polar o-phase (Pca21) ZrO2 (001) film with 8 layers of metal ions and vacuum on both sides, P_s along c, 1 × (OH⁻ on the + face, H⁺ on the − face) adsorbed per cell of area 27 Å²
functional: HSE06 on r²SCAN+rVV10 geometries
remark: not checked against measurements; rough, as the bare film leaves this phase
H2O adsorption energy per pair of charges placed on the faces, relative to the clean slab (negative if exothermic): -0.115 eV

substrate-free Hf0.5Zr0.5O2 film 6 cation layers thick, cut parallel to the (001) plane of the tetragonal P42/nmc crystal, indexing cell 3.6 × 3.6 × 5.2 Å, alternate-plane Hf/Zr order, substitution per face: 2 NH for O per 26 Å²
functional: one-shot HSE06 on r²SCAN+rVV10 orbitals and geometries
remark: not checked against measurements; the bare film is only metastable; it may have no barrier to the lower form; only metastable
reaction energy relative to the bare film per O replaced by NH, with NH3 consumed and H2O released (negative if favorable): 1.104 eV